Crystal & Symmetry & Case & Theory & Remark & Result \\
\hline
In2Si2O7 & C2/m & neutral Si vacancy, 33-atom cell & HSE06@PBE & - & calculated HOMO-LUMO gap 1.982 eV; net μ_spin per cell 4 Bohr magnetons; largest atomic spin magnetic moment 0.621 Bohr magnetons \\
Mn2Ru3(001) slab & Immm & 19.9 Å film & GGA-PBE & not the ground state & mean nearest-neighbour distance 2.582 Å; vertical distance between the film's topmost and bottommost nuclei 18.32 Å; min. internuclear distance 2.529 Å \\
InAlO3 & R3c & - & HSE06@PBE & - & calculated largest energy gap near the Fermi level 4.034 eV; calculated HOMO-LUMO gap 4.034 eV \\
InGa2Sb3 & Imm2 & - & PET-MAD-S 1.6 (machine-learned potential) & - & incompressibility 45 GPa \\